DFT results

gallium orthovanadate [I4̄], at 2 GPa by r2SCAN → calculated Eg (direct) 3.684 eV